First-principles data

clean Si(001)-2×1, strained by −3.0% in its plane, neutral C atom on Si's site, 2.22 nm² cell | r2SCAN+rVV10 (remark: includes a rearrangement of the surface) | mean length of the C atom's bonds to the host (in the third atomic layer (under a dimer row)) 1.94 Å
wurtzite GaN:Ti with 12.5% cation-site substitution and 4.17% of cation sites vacant for charge compensation, stress-free, one quasi-random Ga40Ti6N48 cell | GGA-PBEsol (remark: not checked against measurements) | lattice constant a 3.200 Å | lattice parameter c 5.176 Å
a free-standing (001) film of 6 cation layers cut from monoclinic (P21/c) ZrO2, with 1 × (O replaced by NH) on each face per 27 Å² cell | PBEsol on r2SCAN+rVV10 geometries (remark: not checked against measurements) | specific surface energy (mean of both faces, relative to the crystal and free NH3 and H2O at 0 K) 2.20 J m-2 | energy measured from bulk monoclinic (P21/c) and reservoirs of free NH3 and H2O at 0 K 613.2 meV per cation | E_sub per O replaced by NH (referenced to the clean slab, NH3 consumed, H2O formed, negative if favored) 1.087 eV
transition state of the gas-phase abstraction reaction between MoI4 and SiH3 to give MoI3 and SiH3I, quartet path | ωB97X-D3(BJ) | r_Mo–I (breaking bond) 2.64 Å | Mayer bond order of the scissile molybdenum–iodine bond 0.83 | d(Si–I) of the forming bond 2.67 Å | MBO of the forming Si–I bond 0.65
gaseous SiMe2(iPr), name: isopropyldimethylsilicon | ωB97M-V//ωB97X-D3(BJ) | Si 3p character of the added electron's orbital in the geometry-optimised anion 60 % | Si 3s character of the added electron's orbital in the geometry-optimised anion 18 % | H 1s character of the added electron's orbital in the geometry-optimised anion 9 % | C 2p character of the added electron's orbital in the geometry-optimised anion 7 % | √⟨r²⟩ of the excess-electron orbital at the anion's equilibrium structure 2.0 Å
reduced-density amorphous InGaZnO4 (ρ = 5.24 g cm⁻³), O atom (neighbours Zn at 1.97 Å (which has 4 O), In at 2.07 Å (5 O), In at 2.21 Å (6 O); 2.57 Å from the defect) at interstitial H (charge 0; as H on metal; nearest metals Zn at 1.7 Å, Zn at 1.8 Å, In at 3.0 Å, Zn at 3.1 Å and Ga at 3.5 Å) | LAK on r2SCAN geometries (remark: a learned potential made the glass; the structure isn't a minimum in HSE06; this form is never the stable one in HSE06) | local s spin magnetization inside the PAW sphere 0.003 electrons | p spin population ρp inside the atom's PAW sphere 0.063 electrons
a-Al2O3, one H2O molecule, at one cell's bottleneck, centred 1.7 Å from the nearest atom of the undisturbed glass, closest contact H to O 1.87 Å | transition-state theory on r2SCAN+rVV10 (remark: not checked against measurements; a learned potential made the glass; for the intact gas, which may also react with the glass; the gas reacts beyond the saddle; a lower path may be missing; uncertain by an order of magnitude or more; a real film may be far more permeable) | log₁₀[P/(mol m⁻¹ s⁻¹ Pa⁻¹)] (that cell, dilute gas, 200 °C) -38.6 | log₁₀[P/(mol m⁻¹ s⁻¹ Pa⁻¹)] (that cell, dilute gas, 400 °C) -32.0
amorphous HfO2 with 6.7 OH per nm², dichlorobis(cyclopentadienyl)hafnium adsorbed, 1.19 nm² cell, gas at 10 Pa | transition-state theory on rev-vdW-DF2//r2SCAN+rVV10 (remark: not checked against measurements; one patch of a glass that a learned potential made) | log10 of the equilibrium fractional coverage by the intact molecule at 250 °C, ignoring reactions -3.3
amorphous oxide with a metal composition of In:Ga:Zn = 1:4:1, O atom (bonded to 3 Ga; 3.80 Å from the defect) at an O vacancy (charge +2; the missing O was bonded to 1 In and 2 Ga; nearest metals Ga at 1.7 Å, Ga at 2.1 Å, In at 2.8 Å, Zn at 3.0 Å and Ga at 3.4 Å) | r²SCAN (remark: such values missed their lab check; a learned potential made the glass) | NQCC C_Q for ¹⁷O 6.45 MHz | asymmetry parameter η of the electric field gradient tensor 0.31
reaction SiH3N(CH3)2* → SiH2N(CH3)2* + H* on Si-terminated ZrSi2(021) (axes c < a < b) | harmonic transition-state theory on rev-vdW-DF2 (remark: this method missed its lab check on barriers; DFT didn't follow the whole path) | log10 of the forward rate constant in s⁻¹ at 200 °C 9.8 | log10 of the forward rate constant in s⁻¹ at 300 °C 10.4 | log10 of the forward rate constant in s⁻¹ at 400 °C 10.9 | lg(k_rev/s⁻¹) at 300 °C, site-normalised, unit coverages 2.1 | log10 of the reactive sticking probability at 300 °C 0.0
adlayer of Me-amd on Ni/Si-terminated NiSi(010) (axes b < a < c), 1.73 nm² cell, Me-amd: N,N'-dimethylacetamidinate | r2SCAN+rVV10//rev-vdW-DF2 (remark: not checked against measurements; a forced packing, past saturation) | E_f/adsorbate (mean) at 4.0 per nm², gas references CH4, NH3 and H2 3.64 eV
gaseous Ga(CH2Ph)Cl2, name: (benzyl)dichlorogallium | binary-encounter-Bethe (BEB) theory on Hartree-Fock orbitals with an ωB97M-V threshold (remark: not checked against measurements) | total electron-impact ionization cross section at the peak 23.1 Å² | electron ionization (EI) cross-section peak energy 74 eV
initially bare Al(110), after adsorbing 2.2 Br per nm², reaction HBr(g) → Br(surface) + 1/2 H2(g), 0.90 nm² cell | rev-vdW-DF2//r2SCAN+rVV10 (remark: r2SCAN+rVV10 missed its lab check) | average ΔE of reaction over the coverage range from zero to the present coverage -1.57 eV
a-SiO2 slab with 4.1 surface OH per nm², tricarbonyl(2,3-dimethylbutadiene)ruthenium adsorbed on a full inhibitor layer of butylphosphonic acid (bound by BuPO3H2 + OH* → PC4H10O3* + H2O; 3.4 per nm²), 1.45 nm² cell | r2SCAN+rVV10 (remark: not checked against measurements; one patch of a glass that a learned potential made; the slab has a lower form) | non-dissociative adsorption energy (negative if bound) -0.73 eV
a-Nb2O5, reaction Nb-O + H2O → Nb-OH + H-O of one molecule with one Nb-O bond, at one 2.05 Å bond picked as typical, with the attacked Nb bonded to 7 O, and the leaving O to 2 Nb at an angle of 110° to the bond | PBE0-D3(BJ) on r2SCAN+rVV10 geometries (remark: not checked against measurements; a learned potential made the glass; other bonds change too; the search is unsure in glasses with a metal) | reactant complex energy with respect to the isolated molecule and the empty glass -0.77 eV
InGaZnO4 (R3m) containing 1.4×10²¹ cm⁻³ of Zr_Ga defects (11.1% of Ga sites), crystal with Ga and Zn in separate layers, periodic array of neutral dopants, at the undoped r2SCAN lattice, no spin-orbit coupling | TASK on r2SCAN geometries (remark: the same calculation in HSE06 missed its lab check) | optical effective mass along the c axis (undoped host, rigid bands, same electron concentration) 0.557 m₀ | conductivity effective mass perpendicular to c (pristine host, rigid-band model, same electron density) 0.444 m₀